We ran PET-OMat-S (machine-learned potential) on a neutral vacant Ir site (Va<sub>Ir</sub>) (12-fold site) in Y<sub>2</sub>HfIr<sub>3</sub> (space group P4/mmm) (24-atom supercell, elemental reference states) and found that its E<sub>form</sub> is 1.4 eV.